r2SCAN+rVV10 with HSE06 band edges run on film of cubic BAs(110) on orthorhombic BiInO₃(010) finished: valence offset (film less substrate) = 2.15 eV
r2SCAN+rVV10 with HSE06 band edges run on R3m BaTiO3(11-20) on Fd-3m Gd2Ti2O7(110) (remark: 4f levels left out) finished: valence offset (film less substrate) = 0.31 eV, conduction offset (film less substrate) = -0.52 eV
HSE06 run on F-43m AlSb(100) on I-42d CuAlTe2(001), fit 4 (remark: not checked against measurements) finished: valence offset (film less substrate) = -0.08 eV, conduction offset (film less substrate) = -0.64 eV
r2SCAN+rVV10 with HSE06 band edges run on film of tetragonal AgLaOS(001) on cubic ZnS(110) finished: valence offset (film less substrate) = 1.02 eV, conduction offset (film less substrate) = 0.01 eV
r2SCAN+rVV10 with HSE06 band edges run on film of zircon-type ZrSiO₄(110) on cubic antiperovskite Ca₃PN(100) finished: valence offset (film less substrate) = -5.42 eV, conduction offset (film less substrate) = -0.55 eV
r2SCAN+rVV10 with HSE06 band edges run on film of β-TeO₃(101̄1) on cubic PbS(100) finished: valence offset (film less substrate) = -3.16 eV
r2SCAN+rVV10 with HSE06 band edges run on film of tetragonal AgInS₂(103) on monoclinic ZrSe₃(001) finished: valence offset (film less substrate) = -0.20 eV, conduction offset (film less substrate) = 0.31 eV
r2SCAN+rVV10 with HSE06 band edges run on film of tetragonal Cu₂HgSiTe₄(110) on hexagonal WSe₂(0001) finished: valence offset (film less substrate) = 0.49 eV, conduction offset (film less substrate) = -0.23 eV
r2SCAN+rVV10 with HSE06 band edges run on I41/a SrWO4(101) on Fm-3m HfO2(110) finished: valence offset (film less substrate) = -1.17 eV, conduction offset (film less substrate) = -0.66 eV
r2SCAN+rVV10 with HSE06 band edges run on film of chalcopyrite AgGaTe₂(101) on tetragonal AlGaAs₂(100) [zincblende (110)] finished: valence offset (film less substrate) = 0.20 eV, conduction offset (film less substrate) = -0.49 eV
r2SCAN+rVV10 with HSE06 band edges run on I41/a BaMoO4(001) on I4/mmm Sr2ZnN2(001) finished: valence offset (film less substrate) = -4.27 eV, conduction offset (film less substrate) = -0.36 eV
r2SCAN+rVV10 with HSE06 band edges run on film of cubic OsSi(100) on TiSi2-type RuAl₂(111) finished: valence offset (film less substrate) = -0.49 eV, conduction offset (film less substrate) = -0.29 eV
r2SCAN+rVV10 with HSE06 band edges run on film of tetragonal Si₃Ge(112) [diamond structure (110)] on cubic La₂O₃(110) finished: valence offset (film less substrate) = 3.14 eV, conduction offset (film less substrate) = -0.94 eV
r2SCAN+rVV10 with HSE06 band edges run on film of orthorhombic Ca₃GeO(110) on orthorhombic SrGa₂Te₄(010) finished: valence offset (film less substrate) = 1.11 eV, conduction offset (film less substrate) = 0.87 eV
r2SCAN+rVV10 with HSE06 band edges run on film of trigonal TiS₂(0001) on tetragonal MgF₂(110) finished: valence offset (film less substrate) = 5.11 eV, conduction offset (film less substrate) = -3.91 eV
r2SCAN+rVV10 with dielectric-dependent hybrid r2SCAN band edges run on film of cubic GaSb(110) on tetragonal InGaSb₂(100) [zincblende (110)], fit 3 (remark: this method missed its lab check) finished: valence offset (film less substrate) = -0.09 eV, conduction offset (film less substrate) = 0.43 eV
r2SCAN+rVV10 with HSE06 band edges run on film of cubic SrF₂(111) on cubic YN(100) finished: valence offset (film less substrate) = -6.02 eV, conduction offset (film less substrate) = 1.98 eV
r2SCAN+rVV10 with HSE06 band edges run on film of chalcopyrite MgGeP₂(101) on tetragonal AgGaS₂(101), fit 3 (remark: this method missed its lab check) finished: valence offset (film less substrate) = -0.07 eV, conduction offset (film less substrate) = -0.25 eV
r2SCAN+rVV10 with HSE06 band edges run on film of orthorhombic BaZnOS(010) on cubic CsAu(100) finished: valence offset (film less substrate) = -0.99 eV, conduction offset (film less substrate) = 1.32 eV
r2SCAN+rVV10 with HSE06 band edges run on film of hexagonal MoTe₂(0001) on tetragonal AcOBr(001) finished: valence offset (film less substrate) = 2.39 eV, conduction offset (film less substrate) = -1.59 eV
r2SCAN+rVV10 with HSE06 band edges run on film of tetragonal AgAlSe₂(101) on orthorhombic BaTiO₃(010) finished: valence offset (film less substrate) = 2.65 eV, conduction offset (film less substrate) = 1.45 eV
r2SCAN+rVV10 with dielectric-dependent hybrid r2SCAN band edges run on film of tetragonal CdSnP₂(101) on tetragonal ZnSnP₂(101), fit 3 (remark: not checked against measurements) finished: valence offset (film less substrate) = -0.03 eV, conduction offset (film less substrate) = -0.52 eV
r2SCAN+rVV10 with HSE06 band edges run on Pm-3m ScF3(110) on F-43m BeTe(110) finished: valence offset (film less substrate) = -6.55 eV, conduction offset (film less substrate) = -0.14 eV
r2SCAN+rVV10 with HSE06 band edges run on film of cubic Ge(110) on cubic SiGe(110) (remark: not checked against measurements) finished: valence offset (film less substrate) = 0.46 eV, conduction offset (film less substrate) = 0.12 eV
r2SCAN+rVV10 with HSE06 band edges run on film of hexagonal MoS₂(0001) on monoclinic YTaO₄(001) finished: valence offset (film less substrate) = 2.96 eV, conduction offset (film less substrate) = -1.23 eV
r2SCAN+rVV10 with HSE06 band edges run on I-42d ZnSnSb2(110) on F-43m ScPdSb(110) finished: valence offset (film less substrate) = -0.43 eV, conduction offset (film less substrate) = -0.47 eV
r2SCAN+rVV10 run on film of cubic CuBr(100) on zinc-blende BeTe(100), fit 2 (remark: not checked against measurements) finished: valence offset (film less substrate) = 0.53 eV, conduction offset (film less substrate) = -0.64 eV
r2SCAN+rVV10 with HSE06 band edges run on film of wurtz-kesterite Ag₂ZnSiS₄(010) on tetragonal Bi₂O₂Te(101) finished: valence offset (film less substrate) = -0.95 eV
r2SCAN+rVV10 with HSE06 band edges run on I-42d AgAlS2(101) on I-42d MgSiAs2(101), fit 2 (remark: this method missed its lab check) finished: valence offset (film less substrate) = -0.64 eV, conduction offset (film less substrate) = 0.80 eV
r2SCAN+rVV10 with HSE06 band edges run on film of monoclinic Ba₂Bi₂O₅(100) on rhombohedral LaCuO₂(011̄2) finished: valence offset (film less substrate) = -0.10 eV, conduction offset (film less substrate) = -1.19 eV
r2SCAN+rVV10 with HSE06 band edges run on film of rhombohedral GeTe(112̄0) on tetragonal Ba₂SnO₄(001) finished: valence offset (film less substrate) = 2.91 eV, conduction offset (film less substrate) = -0.80 eV
HSE06 run on film of cubic CuI(100) on cubic InAs(100), fit 3 (remark: not checked against measurements) finished: valence offset (film less substrate) = 0.45 eV, conduction offset (film less substrate) = 2.71 eV